{"compound": "tetragonal ordered AlP0.8As0.2", "space_group": "I-4m2, No. 119", "system": "-3.6% axial strain along [100] at fixed cross-section", "method": "GFN1-xTB (tight binding)", "energy relative to the unstrained cell [meV/atom]": 11.72, "uniaxial stress, positive in tension [GPa]": -5.043}
{"compound": "cristobalite-type PNO", "space_group": "I2_12_12_1, No. 24", "system": "(010) biaxial strain, ε = +2%", "method": "PET-MAD-S 1.6 (machine-learned potential)", "remark": "without LO-TO splitting", "highest zone-center phonon frequency [cm⁻¹]": 1262}
{"compound": "BaCdO2", "space_group": "P3121", "method": "WC", "mean electron effective mass [electron masses]": 0.39}
{"compound": "orthorhombic ZrSiC2", "space_group": "Pmn2_1, No. 31", "method": "DFT-PBEsol", "lowest optical phonon at the zone centre (negative if imaginary) [cm⁻¹]": 131.8}